Computed values

formula  system  method  remark  result
C2H6* → 2 CH3* on Cu(111)  -  RPBE//rev-vdW-DF2  the reactant is unbound in this method, so this means little  reaction barrier measured from the adsorbed reactant 3.15 eV
a-Al2O3 with an OH site density of 7.2 sites/nm²  WF6 adsorbed, 1.11 nm² cell  r²SCAN+rVV10  includes a surface proton's move; one patch of a glass that a learned potential made; the slab has a lower form  d_min(W_molecule–O_surface) 1.77 Å; d_min(F_molecule–Al_surface) 1.92 Å; d_min(F_molecule–H_surface) 1.41 Å; adsorption-induced elongation of the molecule's longest-stretched W-F bond 14 %; Q_Bader(adsorbate) -0.68 e
amorphous InGaZnO4 of low density (4.75 g/cm³)  O atom (neighbours Ga at 1.81 Å (which has 4 O), Zn at 1.86 Å (3 O), Ga at 1.99 Å (3 O); 2.67 Å from the defect) at an O vacancy holding two H (charge 0; as two H on metals; the missing O was bonded to 1 Ga and 2 Zn; nearest metals Ga at 1.8 Å, Zn at 2.0 Å, Zn at 2.8 Å, In at 2.9 Å and Ga at 3.7 Å)  r²SCAN  not checked against measurements; a learned potential made the glass; with the core hole its sign may differ  initial-state chemical shift of the O 1s binding energy from its mean in the defect-free film 0.45 eV; defect-induced initial-state shift in the O 1s binding energy of the same atom -0.79 eV
bare Mo(110) surface  inhibitor layer of (dimethylamino)dimethyl(octyl)silane (bound by SiMe2(nOct)(NMe2) → SiC12H28N* + ½ H2), 1.54 nm² cell  r²SCAN+rVV10  this method missed its lab check on layers' densities and losses  stepwise reaction energy per added molecule for a coverage increase from 0 to 0.7 molecules/nm² -2.34 eV; stepwise reaction energy per added molecule for a coverage increase from 0.7 to 1.3 molecules/nm² -1.85 eV; stepwise reaction energy per added molecule for a coverage increase from 1.3 to 2 molecules/nm² -0.83 eV; stepwise reaction energy per added molecule for a coverage increase from 2 to 2.6 molecules/nm² -0.91 eV; stepwise reaction energy per added molecule for a coverage increase from 2.6 to 3.3 molecules/nm² 3.67 eV
Cr + Lu system (two neutral atoms in free space)  lowest electronic state found, spin-unrestricted  scalar-relativistic r²SCAN  -  ⟨S**2⟩ at r = 0.7 Å 0.75; ⟨S**2⟩ at r = 0.8 Å 0.75; ⟨S**2⟩ at r = 0.9 Å 0.75; ⟨S**2⟩ at r = 1 Å 0.76; ⟨S**2⟩ at r = 1.1 Å 0.76; ⟨S**2⟩ at r = 1.2 Å 0.75
amorphous Al2O3 on amorphous In3GaZn2O8  Zn atom (bonded to 4 O at 1.90 to 2.29 Å; 2.2 Å from the defect's centre; 3.3 Å into the amorphous In3GaZn2O8 from the interface) at an O vacancy (charge +2; 2.8 Å into the amorphous In3GaZn2O8 from the interface) in a stack  r²SCAN ΔSCF on HSE06 geometries  atoms' shifts narrowly missed their lab check; one small model of the interface; includes a wider rearrangement of the stack; atoms move off their sites  Zn 2p core-level shift relative to the same atom in the defect-free structure 1.02 eV
polar orthorhombic (Pca21) HfO2 with Er on 12.5% of the cation sites and compensating vacancies on 3.12% of the O sites  stress-free, one quasi-random Hf28Er4O62 cell  PBEsol  not checked against measurements  mean optical dielectric constant 4.99
layered hexagonal (held flat) GaN with Ca on 16.7% of the cation sites and Si on 16.7% of the cation sites  stress-free, one quasi-random Ga32Ca8Si8N48 cell  r²SCAN+rVV10  not checked against measurements  energy difference from the wurtzite phase, E − E_wurtzite 415.6 meV per formula unit
β-Si3N4(0001) terminated with 6.0 NH2/nm² and 6.0 NH/nm²  etch step (*N)2SiF2 + H2(g) → (*N)SiHF2 + *NH (H2 breaking the Si-N back bond; once the site has reacted with 1 HF; the site also has a dative bond to *NH2), 1.50 nm² cell  HSE06-D3(BJ)//r²SCAN+rVV10  r2SCAN+rVV10 missed its lab check on barriers; other bonds change too  reverse reaction barrier 1.58 eV
amorphous In-Ga oxide (In:Ga = 2:1)  Ga atom (with a share of the trapped electrons; neighbours O at 1.86, 1.89 and 1.90 Å; nearest metal In at 2.64 Å; 2.92 Å from the defect) at an O vacancy holding one H (charge -1; as H on metal; the missing O was bonded to 2 In and 1 Ga; nearest metals In at 1.8 Å, In at 2.2 Å, Ga at 2.9 Å, Ga at 3.2 Å and Ga at 3.2 Å)  HSE06 on r²SCAN geometries  such values missed their lab check; a learned potential made the glass; it may ionize in a larger cell; metals trap two of the electrons, and in HSE06 such forms are almost never as stable as charge +1  gallium-71 quadrupolar coupling C_Q -9.3 MHz; η (EFG) 0.51
amorphous In-Ga-Zn-O (In:Ga:Zn = 2:1:3)  O atom (bonded to 1 In and 4 Zn; to 1 In and 3 Zn without the defect; 3.31 Å from the defect) at an O vacancy holding one H (charge -1; as H on metal; the missing O was bonded to 1 In and 2 Zn; nearest metals Zn at 1.9 Å, Zn at 2.2 Å, In at 2.4 Å, In at 2.8 Å and Zn at 3.1 Å)  r²SCAN  not checked against measurements; a learned potential made the glass; it may ionize in a larger cell; metals trap two of the electrons, and in HSE06 such forms are almost never as stable as charge +1; without the cell's charged background, about 0.2 eV higher per unit of positive charge; with the core hole its sign may differ  initial-state chemical shift of the O 1s binding energy from its mean in the defect-free film 0.48 eV; defect-induced initial-state shift in the O 1s binding energy of the same atom 0.31 eV
amorphous gallium zinc oxide with an atomic Ga:Zn ratio of 1:5  O atom (bonded to 4 Zn; 3.07 Å from the defect) at interstitial H (charge -1; as H on metal; nearest metals Zn at 1.7 Å, Zn at 1.8 Å, Zn at 2.6 Å, Zn at 3.3 Å and Zn at 3.3 Å)  r²SCAN  such values missed their lab check; a learned potential made the glass; usually not the lowest form at this charge  ¹⁷O NMR quadrupolar coupling parameter C_Q 2.74 MHz; η (EFG) 0.64